Simulation summary

| compound | symmetry | system | theory | result | experimental value |
|---|---|---|---|---|---|
| TeSeO4 | Ima2 | - | HSE06, of the electrons alone, at long wavelengths | birefringence 0.402; refractive index 1.987 | - |
| CdBeTe2 | #122 | - | HSE06 | formation energy -0.52 eV/atom | - |
| Li7W5O16 | #1 | - | r2SCAN+U | lowest optical vibration 65 cm⁻¹ | - |
| Ag2MgSiSe3S | #8 | - | r²SCAN | volume 24.2 Å³/atom | - |
| Zr6Tc5Au | #164 | - | r²SCAN | shear modulus 71 GPa; Young's modulus 188 GPa | - |
| BaZnF4 | #36 | - | rev-vdW-DF2 | formation energy -3.23 eV/atom | - |
| CaMg5O6 | #12 | - | r²SCAN | net magnetic moment 0.00 μB/atom | - |
| cinnabar (HgS) | #152 | - | G0W0@r2SCAN | electrons' onset of fast impact ionisation by G0W0 5.84 eV; computed band gap by G0W0, as the ionisation rates use it 2.37 eV; lifetime of electrons 15 eV above the conduction bottom by G0W0 0.60 fs | band gap 2.0 eV (red form) |
| AgCuZnSiTe4 | I-4 | - | r2SCAN with the gap of HSE06, with independent particles | highest principal refractive index at 1550 nm 3.18 | - |
| 4H-ZnS | - | gap: G0W0, wavelength: 589, thickness: 500 | G0W0@r2SCAN | computed band gap by G0W0 to which the spectrum is moved 3.71 eV | band gap 3.85 eV (4H) |
| HfPd2 | #139 | - | r²SCAN | density 12.91 g/cm³; energy above competing phases 8 meV/atom; cohesive energy 5.70 eV/atom; states at Fermi level 0.58 per eV per atom | - |
| Mg2Si5N8 (110) | #9 | - | r²SCAN | surface energy 2.11 J/m2 | - |
| InBi | #216 | - | Meep, on r2SCAN+rVV10 | wire grid's extinction ratio at 365 nm 44.6 dB; wire grid's transmittance at 365 nm 62 % | - |
| Mn4Al3 | #12 | - | r²SCAN | volume 14.4 Å³/atom | - |
| ordered Zr0.75Ti0.25O2 | #42 | - | r2SCAN+rVV10 | density 5.66 g/cm³; energy above competing phases 18 meV/atom; cohesive energy 7.48 eV/atom | - |
| SbSeS5 | #1 | - | r2SCAN+rVV10 | formation energy -0.01 eV/atom | - |
| Sc5Ti3N8 | #166 | - | phonons alone in r2SCAN, at 300 K | mean free path of electrons at 300 K in r2SCAN, with any correction for spin-orbit coupling 8.0 nm; phonon-limited resistivity at 300 K in r2SCAN, with any correction for spin-orbit coupling 15.90 μΩ cm | - |
| Sc5Mg4 | I4/mmm | - | r²SCAN | bulk modulus 48 GPa | - |
| InV2O5 | C2/c | temperature: 300, grain: 50 | Boltzmann equation in r2SCAN | mean width of the phonons, as a share of their frequency, at 300 K by the Boltzmann equation in r2SCAN 2.36 %; share of the lattice thermal conductivity that is tunnelling between modes at 300 K by the Boltzmann equation in r2SCAN 8.79 % | - |
| alpha'-Sr2SiO4 | - | - | r²SCAN | electronic permittivity by r2SCAN 3.10 | - |
| scheelite-type HfGeO4 | - | - | a fit to the RPA's screening (on r2SCAN's bands) | inverse range of the screening 1.52 Å⁻¹ | - |
| Ag2Ta4O11 | #167 | - | r²SCAN | density 9.00 g/cm³; energy above competing phases -13 meV/atom; cohesive energy 6.65 eV/atom | - |
| Li2Pd2Ge | R-3m | - | r²SCAN | net magnetic moment 0.00 μB/atom | - |
| Ta5SeS | #107 | spin-orbit: if heavy | the Boltzmann equation for a metal (on r2SCAN's electron-phonon coupling, with PBEsol's spin-orbit correction) | phonon-limited resistivity at 300 K in r2SCAN, with any correction for spin-orbit coupling 56.21 μΩ cm; phonon-limited resistivity at 300 K along the best direction 41.72 μΩ cm; ratio of the highest to the lowest resistivity by direction 4.41; mean free path of electrons at 300 K in r2SCAN, with any correction for spin-orbit coupling 4.0 nm; Drude lifetime of the electrons at 300 K in r2SCAN, with any correction for spin-orbit coupling 7.9 fs; resistivity at 300 K of a square wire 8 nm wide in r2SCAN, with any correction for spin-orbit coupling 56.1 μΩ cm | - |